shorted capacitor of polar (Pca21) Hf0.5Zr0.5O2 (001) on Ti-ended TiN(111) and under Ta(110), 8 cation planes thick, ordered alloy, rock-salt TiN and bcc Ta strained to fit the film, abrupt single-domain model, polarization counted from cubic fluorite, polarized toward the top interface | HSE06 band edges on the r2SCAN+rVV10 line-up (remark: this method missed its lab check) | φ<sub>Bn</sub> at the interface where P points from the electrode into the film: 1.42 eV | Φ<sub>n</sub> (P pointing toward the interface): 2.14 eV | p-type Schottky barrier with polarisation pointing away from the interface: 4.36 eV | Φ<sub>p</sub> (P pointing toward the interface): 3.65 eV
short-circuited Ru(0001)/Pca2_1-Hf<sub>0.5</sub>Zr<sub>0.5</sub>O<sub>2</sub>(111)/Ru(0001) heterostructure, 6 cation planes thick, ordered alloy, hcp Ru strained to fit the film, abrupt single-domain model, polarization counted from cubic fluorite, with Mg in place of all the outermost cations and 1 O removed for each outermost cation at its top interface, polarized away from the top interface | LDA on r2SCAN+rVV10 geometries (remark: the same calculation in HSE06 missed its lab check) | φ<sub>Bn</sub> at the interface where P points from the electrode into the film: 2.47 eV | Φ<sub>n</sub> (P pointing toward the interface): 1.63 eV | p-type Schottky barrier with polarisation pointing away from the interface: 1.47 eV | Φ<sub>p</sub> (P pointing toward the interface): 2.32 eV
short-circuited Pt(111)/Hf<sub>0.5</sub>Zr<sub>0.5</sub>O<sub>2</sub>(111)/Pt(111) capacitor with the film in the ferroelectric Pca2_1 phase, 6 cation planes thick, ordered alloy, fcc Pt strained to fit the film, abrupt single-domain model, polarization counted from cubic fluorite, with W in place of all the outermost cations and 1 O added for each outermost cation at its top interface, polarized away from the top interface | TASK on r2SCAN+rVV10 geometries (remark: the same calculation in HSE06 missed its lab check; an electrode reconstructed; sensitive to spin; the film became distorted at an interface) | φ<sub>Bn</sub> at the interface where P points from the electrode into the film: 2.65 eV | Φ<sub>n</sub> (P pointing toward the interface): 2.80 eV | p-type Schottky barrier with polarisation pointing away from the interface: 2.66 eV | Φ<sub>p</sub> (P pointing toward the interface): 2.50 eV
a shorted capacitor of tetragonal (P4mm) PbZr0.5Ti0.5O3 (001) between Ir(001) electrodes, 17 cation planes thick, ending in (Zr,Ti)O2, ordered alloy, fcc Ir strained to fit the film, abrupt single-domain model | HSE06 band edges on the r2SCAN+rVV10 line-up (remark: this method missed its lab check; carriers spilled into the film in r2SCAN+rVV10, so barriers and fields reflect a pinned band edge, not the interface) | φ<sub>Bn</sub> at the interface where P points from the electrode into the film: 1.44 eV | Φ<sub>n</sub> (P pointing toward the interface): 0.18 eV | p-type Schottky barrier with polarisation pointing away from the interface: 2.11 eV | Φ<sub>p</sub> (P pointing toward the interface): 3.37 eV
metal-ferroelectric-metal stack of (001)-oriented P4mm BaTiO<sub>3</sub> and Fe(001) electrodes at zero bias, 16 cation planes thick, ending in TiO2 below and BaO above, bcc Fe strained to fit the film, abrupt single-domain model, polarized away from the top interface | LDA on r2SCAN+rVV10 geometries (remark: the same calculation in HSE06 missed its lab check; carriers spilled into the film in r2SCAN+rVV10, so barriers and fields reflect a pinned band edge, not the interface) | φ<sub>Bn</sub> at the interface where P points from the electrode into the film: -0.16 eV | Φ<sub>n</sub> (P pointing toward the interface): -0.16 eV | p-type Schottky barrier with polarisation pointing away from the interface: 1.94 eV | Φ<sub>p</sub> (P pointing toward the interface): 1.93 eV
(001)-oriented ferroelectric KNbO<sub>3</sub> film (P4mm) sandwiched between short-circuited VN(001) electrodes, 16 cation planes thick, ending in NbO2 below and KO above, rock-salt VN strained to fit the film, started as one domain, polarized away from the top interface | RPBE on r2SCAN+rVV10 geometries (remark: the same calculation in HSE06 missed its lab check; sensitive to the k-mesh; carriers spilled into the film in r2SCAN+rVV10, so barriers and fields reflect a pinned band edge, not the interface) | φ<sub>Bn</sub> at the interface where P points from the electrode into the film: -0.50 eV | Φ<sub>n</sub> (P pointing toward the interface): -0.29 eV | p-type Schottky barrier with polarisation pointing away from the interface: 2.14 eV | Φ<sub>p</sub> (P pointing toward the interface): 1.94 eV
shorted MIM capacitor with a wurtzite Al<sub>0.67</sub>Sc<sub>0.33</sub>N(0001) dielectric and Mo(110) electrodes, 8 cation planes thick, ordered alloy with zigzag chains of the rarer cation, bcc Mo strained to fit the film, abrupt single-domain model, with Ru in place of the metal of the electrode's first plane at its top interface, polarized toward the top interface | TASK on r2SCAN+rVV10 geometries (remark: the same calculation in HSE06 missed its lab check; an electrode reconstructed) | φ<sub>Bn</sub> at the interface where P points from the electrode into the film: 1.39 eV | Φ<sub>n</sub> (P pointing toward the interface): 1.67 eV | p-type Schottky barrier with polarisation pointing away from the interface: 2.60 eV | Φ<sub>p</sub> (P pointing toward the interface): 2.31 eV
wurtzite-phase Al<sub>0.67</sub>Sc<sub>0.33</sub>N (0001) layer between two grounded Ti-terminated TiN (111) contacts, 8 cation planes thick, ordered alloy with zigzag chains of the rarer cation, rock-salt TiN strained to fit the film, abrupt single-domain model, with Hf in place of all the outermost cations at its top interface, polarized away from the top interface | r2SCAN+rVV10 (remark: the same calculation in HSE06 missed its lab check; the electrode is strained by up to 5.6%) | φ<sub>Bn</sub> at the interface where P points from the electrode into the film: 0.79 eV | Φ<sub>n</sub> (P pointing toward the interface): 1.83 eV | p-type Schottky barrier with polarisation pointing away from the interface: 2.64 eV | Φ<sub>p</sub> (P pointing toward the interface): 1.60 eV